Computed values

With DFT (PBEsol), we obtain for a Cl atom occupying a Se lattice site (3-fold site) in monoclinic LaCuSe2 (P2_1/c) (1 in every 16 substituted) a calculated widest gap near the Fermi level of 0.774 eV and a calculated gap between filled and empty levels of 0.000 eV. With B1WC, we obtain for cubic In2Si2O7 (Fd-3m) a calculated widest gap near the Fermi level of 3.457 eV and a calculated gap between filled and empty levels of 3.457 eV.